BaO6PaTa (P-6c2) was studied in DFT (r2SCAN), where its formation energy equals -3.48 eV per atom. Within DFT (r2SCAN), B2LaRu2 (I4/mmm) is found to have a D_calc of 7.50 g cm⁻³, an energy relative to competing phases of 63 meV per atom, an atomisation energy per atom of 6.31 eV per atom and a total density of states (TDOS) at EF of 0.44 per eV per atom.